Calculated properties

Within r²SCAN, Mg on Hf's site next to Ti on Hf's site in HfZrO4 (Pc) (polar orthorhombic phase, Hf and Zr in alternate (001) planes, charge 0) (remark: such values missed their lab check, which had only other elements) is found to have an initial-state ΔBE(Zr 3d) vs. defect-free crystal (single atom at r = 4.5 Å from defect center) of -0.11 eV and an initial-state ΔBE(Zr 3d) vs. defect-free crystal (single atom at r = 4.9 Å from defect center) of 0.38 eV.

F on O's site next to La on Zr's site in ZrSiO4 (I41/amd) (charge 0) was studied in r²SCAN (remark: such values missed their lab check, which had only other elements), where its initial-state ΔBE(Zr 3d) vs. defect-free crystal (single atom at r = 3.0 Å from defect center) equals 0.27 eV.